{"compound": "CdPbSeTe", "space_group": "R3m", "method": "HSE06@PBE", "theoretical minimum vertical band gap [eV]": 1.226}
{"compound": "C (carbon)", "system": "P(C) in a sheet, 5.56% P", "method": "PBE+D3", "remark": "doubtful", "valence band maximum below the vacuum level [eV]": 4.6}
{"compound": "CuPdGe4", "space_group": "R-3m", "method": "PBE", "average volume per atom [Å3/atom]": 18}
{"compound": "PbFCl-type bismuth oxybromide", "system": "neutral O(i), 24-atom cell, from the pure elements", "method": "LDA", "remark": "doubtful: it includes the strain energy of another functional's geometry", "formation energy [eV]": 0.3}
{"compound": "In3Te4", "space_group": "R-3m", "system": "P(Te) (3-fold site), 1 in 16", "method": "optB88-vdW", "remark": "doubtful: it includes the strain energy of another functional's geometry", "ΔE_sub [eV]": 1.1}
{"compound": "MoWS3Se", "space_group": "R3m", "system": "As(Se), under -1.5% of biaxial strain in the (0001) plane (on the ordered crystal's own axes), 1 in 4", "method": "rev-vdW-DF2", "ΔE_sub [eV]": 1.6}
{"compound": "sphalerite zinc telluride", "system": "(110) surface plane, 6.6 Å film", "experiment": "surface energy = 0.56 J/m² ((110) face, fracture energy, fracture experiments)", "method": "PBEsol", "remark": "doubtful: it includes the strain energy of another functional's geometry", "γ_surf [J m⁻²]": 0.4}
{"compound": "LuScO3", "space_group": "P3m1", "system": "Al substituting for Sc, 1 in 6", "method": "MACE-MPA-0 (machine-learned potential)", "ΔE_sub [eV]": 1.8}
{"compound": "Pt5CoFe4", "space_group": "P4/mmm", "method": "EAM (force field)", "average volume per atom [Å3/atom]": 13}
{"compound": "AlIn2Ga3Sb6", "space_group": "P31m", "method": "r²SCAN", "formation energy per atom [eV/atom]": -0.2}
{"compound": "SnSi3", "space_group": "R3m", "system": "(11-20) surface plane, 6.1 Å film, hydrogen-capped", "method": "PBE", "surface energy γ relative to the bulk crystal and gas-phase H2 [J m⁻²]": 0.112}
{"compound": "Zr2HfS6", "space_group": "P-3m1", "system": "neutral Zr(Hf), 36-atom cell", "method": "r2SCAN+D3(BJ)", "average outward breathing displacement of the defect's nearest neighbours [Å]": 0.022, "maximum change in position of a host atom [Å]": 0.022}
{"compound": "GaS", "system": "neutral S-on-Ga antisite in a sheet, 36-atom cell", "method": "PBE", "net spin magnetisation per cell [μB]": 1, "largest single-site spin moment (m_max) [μB]": 0.274}
{"compound": "zinc-blende MgSe", "space_group": "F-43m", "system": "(110) surface, 10.5 Å film", "method": "r²SCAN", "γ_surf [J m⁻²]": 0.5}
{"compound": "TiN", "space_group": "P63/mmc", "method": "PBEsol", "cell length a [Å]": 2.911, "lattice constant c [Å]": 5.068}
{"compound": "La4Ag8MgIn3", "space_group": "Pm-3m", "method": "r²SCAN", "remark": "doubtful: the cell and its end members may not have kept one structure", "enthalpy of mixing ΔH_mix from the Fm-3m end members LaAg2In and LaAg2Mg [meV atom⁻¹]": 3.329}
{"compound": "LiGaO2 (lithium gallate)", "space_group": "P4/mmm", "system": "(110) surface plane, 8.5 Å film", "experiment": "bulk LiGaO2 (orthorhombic, Pna21): band gap = 5.6 eV", "method": "HSE06@PBE", "theoretical minimum vertical band gap [eV]": 2.480}
{"compound": "FeB (iron monoboride)", "space_group": "Pnma", "system": "(001) surface plane, 5.9 Å film", "method": "MS2", "remark": "doubtful: it includes the strain energy of another functional's geometry", "γ_surf [J m⁻²]": 2.7}
{"compound": "BiSbTe3", "space_group": "R-3m", "method": "PET-OMat-S+D3(BJ) (machine-learned potential)", "average volume per atom [Å3/atom]": 33}
{"compound": "GaInSSe", "space_group": "R3m", "system": "nanosheet, 4 layers", "method": "r2SCAN+D4", "remark": "doubtful", "conduction band minimum below the vacuum level [eV]": 3.9}
{"compound": "GeSi5N8", "space_group": "Pm", "system": "neutral Si vacancy (site 3 of 5), 28-atom cell, from the pure elements", "method": "LDA", "remark": "doubtful: it includes the strain energy of another functional's geometry", "formation energy [eV]": 11.9}
{"compound": "ZnBeS2", "space_group": "P3m1", "system": "neutral Be(S) (next to 3 Be and 1 Zn), under -3% of biaxial strain in the (0001) plane, 36-atom cell", "method": "HSE06", "theoretical largest eigenvalue gap in the neighborhood of the Fermi level [eV]": 0.925, "theoretical HOMO-LUMO gap [eV]": 0.679, "net spin magnetisation per cell [μB]": 2, "largest single-site spin moment (m_max) [μB]": 0.413}
{"compound": "CdPbSe2", "space_group": "R-3m", "system": "(11-20) surface plane, 8.3 Å film", "method": "PBEsol", "average nearest-neighbor distance [Å]": 2.674, "vertical distance between the film's topmost and bottommost nuclei [Å]": 6.896, "smallest interatomic separation [Å]": 2.603}
{"compound": "Li2CrO4 (lithium chromate)", "space_group": "Cmcm", "method": "HSE06", "theoretical largest eigenvalue gap in the neighborhood of the Fermi level [eV]": 3.897, "theoretical HOMO-LUMO gap [eV]": 3.897}
{"compound": "AlBa2As", "space_group": "Amm2", "system": "(010) surface plane, 5.1 Å film", "method": "PBE", "γ_surf [J m⁻²]": 0.6}
{"compound": "wurtzite cadmium sulfide", "space_group": "P6_3mc", "system": "(10-10) surface plane, 14.3 Å film", "experiment": "CdS (wurtzite, P63mc): electron affinity = 4.73 eV", "method": "PBEsol", "conduction band minimum below the vacuum level [eV]": 4.6}
{"compound": "Ag3Pd", "space_group": "I4/mmm", "system": "(100) surface plane, 10.3 Å film", "method": "LDA", "density of states N(E) averaged over approximately EF ± 0.2 eV [states/eV per atom]": 0.293}
{"compound": "CaZrCo4Si4", "space_group": "C2/m", "system": "(010) surface, 5.7 Å film", "method": "r²SCAN", "workfunction [eV]": 4.2}
{"compound": "zinc-blende gallium arsenide", "space_group": "F-43m", "experiment": "band gap = 1.43 eV (zincblende)", "method": "PBEsol", "theoretical band gap [eV]": 0.2}
{"compound": "PdP2 (palladium diphosphide)", "space_group": "C2/c", "system": "(001) surface plane, 5.0 Å film", "method": "PBE", "remark": "doubtful: it includes the strain energy of another functional's geometry", "γ_surf [J m⁻²]": 1.3}
{"compound": "NaBiF6 (sodium hexafluorobismuthate)", "space_group": "Fm-3m", "system": "(001) surface plane, 13.0 Å film", "method": "PBEsol", "theoretical minimum vertical band gap [eV]": 2.861}
{"compound": "NiMnF4", "space_group": "Cmmm", "method": "PBEsol", "cell length a [Å]": 6.697, "lattice constant b [Å]": 6.748, "lattice constant c [Å]": 3.157}